First-principles data

HSE06 gives Ba13Nb14O42 (P-1, no. 2) a calculated band gap Eg of 0.00 eV.
r2SCAN gives Sr3In2(SeO3)6 (R-3c) a closest Se–O contact distance of 1.67 Å, a closest In–O contact distance of 2.15 Å and a closest Sr–O contact distance of 2.57 Å.
r2SCAN gives CuCdVO4 (Cmcm) a copper 3d occupation number per atom of 9.6, a centroid of the occupied Cu 3d PDOS (E_VBM = 0) of -1.09 eV, a cadmium 4d occupation number per atom of 9.9, a centroid of the occupied Cd 4d PDOS (E_VBM = 0) of -8.39 eV, a vanadium 3d occupation number per atom of 3.0 and a centroid of the occupied V 3d PDOS (E_VBM = 0) of -5.29 eV.
r2SCAN gives BaPdRhO6 (P312) a net magnetic moment μ of 0.00 μ_B/atom.
r2SCAN+rVV10 predicts that K2PaUTe4 (P2/m) has a net magnetic moment μ of 0.00 μ_B/atom.
HSE06 predicts that CaPaTaS6 (P-31c, no. 163) has a calculated band gap Eg of 2.31 eV.
r2SCAN predicts that UIr2Ge2 (P4/nmm, no. 129) has a uranium 6d occupation number per atom of 2.6, a mean energy of the filled uranium 6d states measured from the Fermi level of -3.22 eV, a uranium 5f occupation number per atom of 3.0, a mean energy of the filled uranium 5f states measured from the Fermi level of -0.58 eV, an iridium 5d occupation number per atom of 8.0 and a mean energy of the filled iridium 5d states measured from the Fermi level of -3.21 eV.
r2SCAN gives ordered ScSe0.8S0.2 (I4/m, no. 87) a worst-axis resistivity scaling figure of merit ρ0 × λ of 35.4 ×10⁻¹⁶ Ω m².
r2SCAN gives ZrNi2Zn (P6_3/mmc, no. 194) an electronic DOS at the Fermi energy of 0.58 per eV per atom.
r2SCAN predicts that HfV2Al4 (I4/mmm, no. 139) has a Fermi-level DOS projected onto Hf 5d orbitals (per eV per Hf atom) of 0.69, a Fermi-level DOS projected onto V 3d orbitals (per eV per V atom) of 0.32 and a Fermi-level DOS projected onto Al 3p orbitals (per eV per Al atom) of 0.078.
r2SCAN predicts that RhIrZnSn (F-43m, no. 216) has a reflectance at 450 nm of 45 %, a reflectance at 550 nm of 49 %, a reflectance at 633 nm of 46 % and a reflectance at 650 nm of 46 %.
r2SCAN predicts that Tl3InO6 (R-3, no. 148) has a main component Vzz of the EFG tensor at Tl of -12.3 ×10²¹ V/m² and a Tl-site field-gradient asymmetry parameter of 0.75.
r2SCAN predicts that Sc4As2PS (P2/m, no. 10) has a reflectance at 450 nm of 37 %, a reflectance at 550 nm of 37 %, a reflectance at 633 nm of 34 % and a reflectance at 650 nm of 34 %.
r2SCAN gives Ti2IrPd5 (Pbam) a plasma frequency ωp of 3.18 eV, an rms electron group velocity at EF of 3.58 ×10⁵ m/s, a ρλ of 19.8 ×10⁻¹⁶ Ω m², a minimum plasma frequency of 2.77 eV, a ħω_p (max) of 3.55 eV and an electrical resistivity times electron mean free path (ρ·λ) for transport along the best axis of 16.1 ×10⁻¹⁶ Ω m².
r2SCAN predicts that La2Ni3AgSb4 (P-4m2, no. 115) has a Bader partial charge averaged over La sites of 1.55 e, a Bader partial charge averaged over Ni sites of -0.38 e, a Bader partial charge averaged over Ag sites of -0.32 e and a Bader partial charge averaged over Sb sites of -0.41 e.
r2SCAN predicts that HfBe (Cmcm) has a reflectance at 450 nm of 39 %, a reflectance at 550 nm of 50 %, a reflectance at 633 nm of 55 % and a reflectance at 650 nm of 55 %.